Ta(110) (clean surface), ordered monolayer of the carboxylic acid C13H23F3O2 (R-COOH → RCOO* + ½ H2, R = 12,12,12-trifluorododecyl), molecular coverage 4.35 nm⁻², 1 per periodic cell / BEEF-vdW on rev-vdW-DF2 geometries (remark: this kind of calculation missed its lab check; such changes were mostly too negative; a carboxylate has bent over, and binds through its carbon too) / work function change upon coating -0.24 eV
a single Sb adatom at an A step (with a square microfacet) of Zn(0001) / transition-state theory on r2SCAN+rVV10 (remark: this method missed its lab check on barriers; only a scale, as the barrier is under 3 kT) / single-path rate of terrace migration by hopping at 250 °C 1.1e+11 s⁻¹ / single-path rate of terrace migration by hopping at 400 °C 2.1e+11 s⁻¹
post-reactive complex in the gas-phase reaction of Rh(CH$_2$CHCH$_2$)(CO)$_2$ with CH$_3$CH$_2$OH to give Rh(CH$_3$CH$_2$O)(CO)$_2$ and CH$_3$CHCH$_2$, spin-zero state / ωB97X-D3(BJ) / r_Rh–C (bond cleaved in the reaction) 2.29 Å / Mayer bond order (MBO) of the Rh–C bond cleaved during the reaction 0.81 / r_H–O (bond cleaved in the reaction) 4.27 Å / Mayer bond order (MBO) of the H–O bond cleaved during the reaction 0.00 / r_Rh–O (bond formed during the reaction) 1.96 Å / Mayer bond order (MBO) of the Rh–O bond created during the reaction 0.59
WC (P-6m2), He trapped at a vacancy of W, He next to 6 C and 8 W / PBEsol on rescaled r2SCAN geometries (remark: not checked against measurements) / vacancy trapping energy of interstitial helium neglecting zero-point energy (positive when trapping is favorable) 3.98 eV / energy released when the vacancy captures an interstitial He atom (positive if exothermic, with r²SCAN zero-point correction) 4.01 eV
gallium zinc oxide (amorphous, 1 Ga per 2 Zn), O atom (bonded to 2 Ga and 2 Zn; 3.00 Å from the defect) at an O vacancy holding one H (charge +1; as H on metal; the missing O was bonded to 4 Zn; nearest metals Zn at 1.7 Å, Zn at 1.9 Å, Zn at 2.1 Å, Zn at 2.4 Å and Zn at 3.4 Å) / DFT (r2SCAN) (remark: not checked against measurements; a learned potential made the glass; without the cell's charged background, about 0.2 eV higher per unit of positive charge; with the core hole its sign may differ) / initial-state contribution to the O 1s binding energy shift from the average over O atoms in the defect-free film 0.16 eV / O 1s binding energy shift in the initial-state approximation, relative to the same atom without the defect -0.04 eV
gas-phase oxidative addition of N$_2$H$_4$ to the Ir amidinate Ir(Me-amd)(CO)$_2$ to give Ir(Me-amd)(NH$_2$)$_2$(CO)$_2$, Me-amd: N,N'-dimethylacetamidinate / ωB97X-D3(BJ) / entropy change of the reaction at 298 K and 1 bar -173.7 J/(mol K) / ZPE correction to ΔH$_{rxn}$ -0.8 kJ/mol
surface reaction HCOOH(ads) → CHOH(ads) + O(ads) on Cp-covered Ru(0001) (1.9 Cp nm⁻²), surface cell area 1.59 nm² / harmonic transition-state theory on optB88-vdW//rev-vdW-DF2 (remark: the same calculation in rev-vdW-DF2 missed its lab check on clean surfaces' barriers) / log10(k$_1$/s⁻¹), forward step, T = 200 °C 4.4 / log10(k$_1$/s⁻¹), forward step, T = 300 °C 5.8 / log10(k$_1$/s⁻¹), forward step, T = 400 °C 6.7
SiH$_4$* ⟶ SiH$_3$* + H* on a 15.8 nm⁻² Si-precovered, Si-terminated PtSi(011) surface (b < a < c), surface cell area 1.58 nm² / rev-vdW-DF2 (remark: the search may have missed a lower arrangement of the layer) / length of the breaking Si-H bond in the transition state 1.72 Å / absolute value of the transition-state imaginary frequency, frozen slab 240 cm-1 / q$_{ads}$(TS), net Bader charge -0.24 e / ZPVE correction to the forward barrier height -0.06 eV
CoSi (P213), randomly placed B atoms on Si sites, 6.2 per 100 lattice sites, or 12% of the Si sites, begun with parallel moments / LDA on PBEsol geometries / mean absolute local magnetic moment 0.00 μB / max. abs. site magnetic moment 0.07 μB
gallium zinc oxide (amorphous, 1 Ga per 1 Zn), O atom (bonded to 2 Ga and 1 Zn; 3.23 Å from the defect) at interstitial H (charge -1; as a hydroxyl; nearest metals Zn at 2.2 Å, Zn at 2.4 Å, Ga at 2.5 Å, Ga at 3.0 Å and Ga at 3.0 Å) / HSE06 on r2SCAN geometries (remark: such values missed their lab check; a learned potential made the glass; metals trap two of the electrons; includes a lasting rearrangement of the glass) / ¹⁷O quadrupolar coupling constant C_Q 4.91 MHz
amorphous SiO$_2$ with 4.1 OH groups/nm², Cl atom (in Cl2Sn; bonded to Sn; one of 2 alike) of the adsorbed product of the step O-H* + O-SnCl3* → (O)2SnCl2* + HCl (earlier: SnCl4 binds at O-H and loses Cl as HCl), 0.69 nm⁻² coverage / HSE06 ΔSCF on r2SCAN+rVV10 geometries (remark: not checked against measurements; one small patch, and a learned potential made the glass; the surface is metastable, as it has a lower form; the product may have lower forms) / chemical shift ΔE$_b$ of the chlorine 2p3/2 binding energy relative to chlorine bonded to tin in SnCl$_4$ vapour -0.59 eV
w-AlN, Be$_{\mathrm{Al}}$–V$_{\mathrm{Al}}$ center, most stable configuration of each charge state / DFT (r2SCAN) (remark: the spin is unsure; not checked against measurements) / relaxation volume in charge state 0 1.5 Å^3 / biaxial strain coefficient of the formation energy, (001) plane, tensile strain positive, charge state q = 0 1 meV/% / lowest slope of formation energy vs. tensile strain among defect orientations, uniaxial stress along [100], charge 0 0 meV/% / highest slope of formation energy vs. tensile strain among defect orientations, uniaxial stress along [100], charge 0 2 meV/%
a free-standing (101) film of 8 cation layers cut from polar orthorhombic (Pca21) HfO2, polar axis c, with 1 × (NH2⁻ added on the positive face and H⁺ added on the negative face) per 36 Å² cell / PBEsol on r2SCAN+rVV10 geometries (remark: not checked against measurements; the bare film is only metastable) / total-energy change per pair of compensating surface charges, relative to the bare film, with NH$_3$ consumed (negative if favored) -2.648 eV
beta-YF$_3$, Br$_{\mathrm{F}}$, Wyckoff 4c, local environment 3 × Y and 8 × F, avg. neighbor distance 2.63 Å / DD-RSH-CAM (remark: the carriers may be the host's own; a charge may not be stable; the host's gap may be too wide) / (+4/+2) CTL above the VBM 3.58 eV / (+4/+2) CTL below the CBM 9.94 eV / (0/−2) CTL above the VBM 11.94 eV / (0/−2) CTL below the CBM 1.58 eV / (−2/−3) CTL above the VBM 11.94 eV / (−2/−3) CTL below the CBM 1.58 eV
indium gallium oxide (amorphous, 2 In per 1 Ga), Ga atom (neighbours O at 1.85, 1.87 and 1.87 Å; H at 1.58 Å; nearest metal Ga at 2.88 Å; 1.58 Å from the defect) at interstitial H (charge -1; as H on metal; nearest metals Ga at 1.6 Å, In at 2.3 Å, In at 2.9 Å, In at 3.5 Å and In at 3.6 Å) / HSE06 on r2SCAN geometries (remark: such values missed their lab check; a learned potential made the glass; usually not the lowest form at this charge; includes a lasting rearrangement of the glass) / ⁷¹Ga quadrupole coupling C_Q (eQV_zz/h) -23.1 MHz / quadrupolar asymmetry 0.52
gaseous BF3(py), name: trifluoro(pyridine)boron / G0W0@ωB97X-D3(BJ)//ωB97X-D3(BJ) / ionization energy of occupied level 13, counted from the highest, degenerate levels grouped 17.4 eV / ionization energy of occupied level 14, counted from the highest, degenerate levels grouped 17.7 eV / ionization energy of occupied level 15, counted from the highest, degenerate levels grouped 18.6 eV / ionization energy of occupied level 16, counted from the highest, degenerate levels grouped 19.7 eV
reaction CoCp(CO)2* → Co(CO)2* + (Cp)* on Si-terminated CoSi2(111) precovered with 8.1 H per nm², surface cell area 1.49 nm² / RPBE//rev-vdW-DF2 (remark: the layer has a lower arrangement that the search missed; DFT didn't follow the whole path) / transition-state energy relative to the gas-phase reactant 0.91 eV
gallium oxide Ga$_2$O$_3$ (C2/m), β-gallia structure, lattice parameters b < c < a, monoclinic angle 104°, compressed in the [001] direction with transverse and shear stresses relaxed / DFT (r2SCAN) / minimum phonon frequency over q-points commensurate with a small supercell at a compressive strain of 10% (excluding acoustic modes at Γ, imaginary given as negative) 2.11 THz
equilibrium in water between reactants [Sb(OH)$_6$]⁻ + C$_2$H$_5$NO$_2$ and products [Sb(C$_2$H$_4$NO$_2$)(OH)$_5$]⁻ + H$_2$O, ligand, in any protonation state: glycinate / PBE0-D3(BJ)/SMD//B3LYP-D4 with 12 explicit outer waters (remark: not checked against measurements, and ωB97M-V/SMD's mean absolute error on binding constants is 2.5 log units) / log_10 K (25 °C) -2.7
fluorinated rutile SnO2(110), with 9.3 F per nm², reaction Sn* + THF(g) → Sn(THF)* at a top Sn atom (originally bonded to 5 O and 1 F), 1.29 nm² cell / RPBE//r2SCAN+rVV10 (remark: not checked against measurements; a state may be metastable; sensitive to the slab's thickness) / reaction energy of the ligand's uptake 1.96 eV
addition channel of the gas-phase OsO$_4$ + CH$_3$OH reaction leading to OsO$_3$(CH$_3$O)(OH) / PW6B95-D3(BJ)//ωB97X-D3(BJ) (remark: not checked against measurements) / Δ‡H at 298 K (singlet PES, referenced to separated reactants) 97.5 kJ/mol
monoclinic ZrO2 (P21/c), C on O's site, on the O site with 3 Zr neighbours at a mean 2.09 Å, net spin 0 μB at charge +4 and 1 μB at charge +3 / HISS (remark: it has rearranged away from the named sites) / generalized coordinate change ΔQ, charge states +4/+3 2.41 amu^½ Å / max. atomic displacement, +4/+3 0.21 Å
indium gallium oxide (amorphous, 1 In per 2 Ga), O atom (neighbours Ga at 1.81 Å (which has 4 O), Ga at 1.85 Å (4 O), In at 2.15 Å (6 O); 3.62 Å from the defect) at an O vacancy with one H 2.7 Å away (charge -1; as H on metal; the missing O was bonded to 1 In and 2 Ga; the metals nearest to the vacant site are Ga at 0.8 Å, In at 2.3 Å, Ga at 2.8 Å, Ga at 3.2 Å and Ga at 3.5 Å) / HSE06 on r2SCAN geometries (remark: such values missed their lab check; a learned potential made the glass; metals trap two of the electrons, and in HSE06 such forms are almost never as stable as charge +1) / ¹⁷O quadrupolar coupling constant C_Q 5.41 MHz / quadrupolar asymmetry 0.12
indium zinc oxide (amorphous, 2 In per 1 Zn), 12 O atoms (those within 4 Å of the defect) at interstitial H (charge -1; as H on metal; nearest metals In at 1.8 Å, In at 1.9 Å, In at 3.0 Å, In at 3.4 Å and Zn at 3.7 Å) / DFT (r2SCAN) (remark: not checked against measurements; a learned potential made the glass; usually not the lowest form at this charge; includes a lasting rearrangement of the glass; without the cell's charged background, about 0.2 eV higher per unit of positive charge) / initial-state contribution to the mean oxygen 1s binding-energy shift from the same atoms in the absence of the defect 0.15 eV